{"compound": "S replacing Sc at the coincidence-site interface joining the (111) face of Al3Sc to the N-terminated (000-1) face of wurtzite AlN", "system": "one solute atom per 1.16 nm², matched at 4:13 surface cells, rotated by 13.9°, AlN strained by 3.2% and 3.2%", "method": "DFT (r2SCAN)", "remark": "this method missed its lab check; an idealized interface, with no sites tried inside the AlN; the conductor would break within itself first; the fracture surfaces are metastable", "solute-induced change in the work of separation per solute atom in the Rice-Wang model, solute on the Al3Sc side after fracture (negative = embrittling) [eV]": -1.16, "ΔW_sep/A, solute on the Al3Sc fracture surface [J/m^2]": -0.16}
{"compound": "reaction Pt(CH3)3Cp(g) + 73/8 O2(g) → Pt(s) + 8 CO2(g) + 19/4 H2(g) + 9/4 H2O(g)", "method": "r²SCAN+rVV10//rev-vdW-DF2", "remark": "this method missed its lab check, putting depositions too far uphill", "reaction energy without zero-point or thermal corrections [eV]": -37.01, "reaction free energy ΔG(T = 200 °C, pi = 1 bar for each gas) [eV]": -39.96, "reaction free energy ΔG(T = 300 °C, pi = 1 bar for each gas) [eV]": -40.46, "reaction free energy ΔG(T = 400 °C, pi = 1 bar for each gas) [eV]": -40.97}
{"compound": "gallium(III) phosphide (GaP)", "space_group": "F-43m, #216", "system": "interstitial Li at the P core of the Lomer edge dislocation, Burgers vector 1/2⟨110⟩, line along ⟨110⟩, glide plane (001), core structure: 5/7 ring, one defect per 15.4 Å of line", "method": "DFT (r2SCAN)", "remark": "not checked against measurements; includes the potential of a charged line, which depends on the cell; the crystal between the cell's cores is strongly sheared", "ε(+1/-1) − E_VBM,bulk at the core [eV]": 0.77}
{"compound": "half-monolayer (2×1) phase of O in triply coordinated sites on W(110)", "system": "C atom (in C6H14N; bonded to 3 H and C; one of 4 alike) of the adsorbed product of the step SiH3(NiPr2) → SiH3* + NiPr2*, coverage 0.88 per nm²", "method": "PBEsol ΔSCF on r²SCAN+rVV10 geometries", "remark": "its lab check passed, but had no case like this; the product may have lower forms", "binding energy of the C 1s photoemission line (zero at the Fermi level, calibrated using one measured line) [eV]": 284.34}
{"compound": "reaction SiH2I2* → SiHI2* + H* on Si-terminated Mo3Si(110) precovered with 3.0 CO per nm²", "system": "1.35 nm² cell", "method": "harmonic transition-state theory on r²SCAN+rVV10//rev-vdW-DF2", "remark": "the same calculation in rev-vdW-DF2 missed its lab check on clean surfaces' barriers; it may split as it lands", "log10(kf/s⁻¹) at 200 °C": 11.9, "log10(kf/s⁻¹) at 300 °C": 12.2, "log10(kf/s⁻¹) at 400 °C": 12.4}
{"compound": "an intermediate of the gas-phase insertion TiBr4 + GeH2 → Ti(GeH2Br)Br3", "system": "singlet, with both the old and the new bonds, off the path", "method": "PBE0-D3(BJ)//ωB97X-D3(BJ)", "remark": "not checked against measurements", "enthalpy relative to the separated reactants at 298 K [kJ mol⁻¹]": -117.8}
{"compound": "zinc-blende gallium(III) arsenide", "space_group": "F-43m, #216", "system": "nearest-neighbor Zn_Ga–Si_As pair, charge -1, spin 1/2, about C3v symmetry, nucleus: As with 4 Ga at 2.45 to 2.46 Å, 8.05 Å from the atom with the most spin, mean of 3 alike", "method": "PBEsol on HSE06 geometries", "remark": "the isotropic part lacks core polarization; in a test radical the isotropic part was over 25% off the all-electron value", "Fermi contact hyperfine constant of ⁷⁵As [MHz]": 7.97, "b(⁷⁵As) (anisotropic hf term, A∥ = a + 2b) [MHz]": 5.31}
{"compound": "reaction HfHCpCl* → HfCpCl* + H* on Hf/N-terminated HfN(100)", "method": "optB88-vdW//rev-vdW-DF2", "remark": "this method puts whole depositions too far uphill", "surface reaction energy ΔE, each adsorbate in its own cell [eV]": 0.56}
{"compound": "amorphous In-Ga oxide (In:Ga = 2:1)", "system": "O atom (neighbours In at 2.06 Å (which has 6 O), In at 2.09 Å (5 O), In at 2.12 Å (6 O), In at 2.36 Å (6 O)), defect-free, quenched sample 4, 1 eV broadening, energy scale calibrated to ZnO's measured peak", "method": "r²SCAN with half a core hole", "remark": "not checked against measurements; a learned potential made the glass", "O K-edge absorption cross section at the 1st of 4 peaks [Mb]": 1.06, "σ_abs at O K-edge peak 2 of 4 [Mb]": 0.79, "O K-edge XAS peak height (absolute cross section, 3rd of 4 peaks) [Mb]": 0.99, "oxygen K-edge X-ray absorption cross section at peak 4 of 4 [Mb]": 0.46}
{"compound": "amorphous 3:1:1 indium-gallium-zinc oxide", "system": "O atom (neighbours Ga at 1.82 Å (which has 4 O), Ga at 1.89 Å (5 O), In at 2.25 Å (6 O)), defect-free, quenched sample 7, 1 eV broadening, energy scale calibrated to ZnO's measured peak", "method": "r²SCAN with half a core hole", "remark": "not checked against measurements; a learned potential made the glass", "O K-edge absorption cross section at the 1st of 3 peaks [Mb]": 1.06, "σ_abs at O K-edge peak 2 of 3 [Mb]": 0.89, "O K-edge XAS peak height (absolute cross section, 3rd of 3 peaks) [Mb]": 0.98}
{"compound": "reaction Ni(PF3)* → Ni* + PF3* on Ni-terminated δ-Ni2Si(100) (axes b < a < c) precovered with 8.6 SiCl per nm²", "system": "1.05 nm² cell", "method": "r²SCAN+rVV10//rev-vdW-DF2", "remark": "the same calculation in rev-vdW-DF2 missed its lab check on clean surfaces' barriers; the layer rearranges into a lower form than its reference; the layer has a lower arrangement that the search missed; the layer rearranges into a higher form than its reference, and a lower one may exist", "reverse reaction barrier with respect to separately adsorbed products [eV]": 0.84}
{"compound": "antipolar orthorhombic HfO2 (space group Pbca) in which yttrium and gadolinium substitute for 6.25% and 6.25% of the cations, respectively, and 3.12% of the oxygen sites are left empty to compensate", "system": "stress-free, one quasi-random Hf28Y2Gd2O62 cell", "method": "r²SCAN+rVV10", "remark": "not checked against measurements", "min(apc, bpc, cpc) [Å]": 5.056, "middle pseudocubic lattice parameter [Å]": 5.112, "length of the longest pseudocubic cell edge [Å]": 5.222}
{"compound": "an In vacancy near the interface of Al2O3 on cation-terminated In0.5Ga0.5As(001)", "system": "0.3 Å into the In0.5Ga0.5As from interface 2, the lower cation-terminated (001) face of In0.5Ga0.5As against Al2O3, at a site bonded to 2 As + 3 O", "method": "HISS", "remark": "one site in one model; one charge is only metastable; includes a wider rearrangement of the stack; the same calculation in HSE06 missed its lab check", "ε(-2/-3) − E_VBM, In0.5Ga0.5As [eV]": 1.00}
{"compound": "gas-phase reaction Al(CH3CH(CH3)O)(CH3)2 + Si(NH2)(OSiH3)3 → Al(CH3CH(CH3)O)(CH3)(NH2) + Si(CH3)(OSiH3)3", "system": "second reactant: a molecular model of an amino group on oxide; surface modeled: silicon oxynitride", "method": "r²SCAN-D4//ωB97X-D3(BJ)", "remark": "not checked against measurements", "ΔH of reaction at 298 K [kJ mol⁻¹]": -30.9}
{"compound": "cubic yttria", "system": "vacancy-mediated Be diffusion on the Y sublattice, path: the lowest for long-range travel, charge -4", "method": "hybrid DFT (HSE06)", "remark": "the pair may not be bound; a rival form or path lies close; not checked against measurements", "ΔP_min, lowest principal value of the transition-state elastic dipole tensor less the orientational average of the ground-state one (P > 0 for expansion) [eV]": -3.6, "middle eigenvalue of ΔP = P_saddle − ⟨P_ground state⟩, with ⟨ ⟩ the average over orientations (positive for lattice expansion) [eV]": 2.0, "largest eigenvalue of ΔPij = Pij(saddle) − ⟨Pij(ground state)⟩ averaged over orientations (positive for lattice expansion) [eV]": 10.9}
{"compound": "amorphous 2:1:1 indium-gallium-zinc oxide", "system": "Ga atom (with a share of the trapped electrons; neighbours O at 1.84, 1.96 and 2.04 Å; nearest metal In at 2.66 Å; 1.62 Å from the defect) at an O vacancy with one H 3.4 Å away (charge -1; as H on metal; the missing O was bonded to 3 In and 1 Zn; the metals nearest to the vacant site are Ga at 1.6 Å, In at 1.7 Å, In at 2.4 Å, Zn at 3.0 Å and In at 3.6 Å)", "method": "HSE06 ΔSCF on r²SCAN geometries", "remark": "not checked against measurements; a learned potential made the glass; metals trap two of the electrons, and in HSE06 such forms are almost never as stable as charge +1; without the cell's charged background, about 0.2 eV higher per unit of positive charge", "ΔEB(Ga 2p) with respect to the pristine-film Ga average [eV]": -0.33}